DFT results

Sn2TeO6 (P-31m) | r²SCAN | calculated smallest direct gap: 2.348 eV
D019 WCo3 (P63/mmc), +0.8% biaxial strain in the (10-10) plane | PBEsol+DMFT | largest lasting moment of a d shell in the paramagnet: 0.229 μB | largest instantaneous moment of a d shell: 1.460 μB | mass enhancement of the quasiparticles: 1.510
15R-SiC (R3m), +1.6% uniaxial strain along [1-100] | mBJ | hole mass (harmonic mean over directions): 0.697 m_e [experiment: unstrained SiC (α, hexagonal, P63mc): hole mass = 1 m_e]
Nb8CuNi3Ga12 (R-3m) | GGA-PBEsol | density of states within about 0.4 eV of the Fermi level: 0.475 states/eV per atom
Ga2Al4N3P3 (Cm) | r²SCAN | formation energy: -0.77 eV/atom
PtCu6Al7 (P2/m) | MACE-MPA-0 (machine-learned potential) (remark: doubtful: it relaxed to a cell whose proportions differ from the given one's by over 8%) | formation energy: -0.30 eV/atom
Cd3HgS4 (Amm2), -1.5% biaxial strain in the (010) plane | PET-OMAD-S (machine-learned potential) | volume: 25.9 Å³/atom
Zr5Sb4 (P63/mcm), ε_biax = -2% in the (11-20) plane | r²SCAN | density of states within about 0.4 eV of the Fermi level: 0.551 states/eV per atom | mean in-plane stress, positive in tension: -4.116 GPa